Simulation summary

Crystal, Space group, System, Theory, Remark, Result
LiCa2NSe, "P4/mmm, No. 123", "neutral antisite lithium on the calcium sublattice, 40 atoms/cell", r2SCAN meta-GGA, "doubtful: the moment doesn't fit the electron count, so bands are partly filled on this k-mesh", calculated largest energy gap near the Fermi level 1.274 eV; calculated HOMO-LUMO gap 0.000 eV
ordered Ta0.5Nb0.5As2, "P1, No. 1", -, HISS, -, calculated band gap E_g 0.00 eV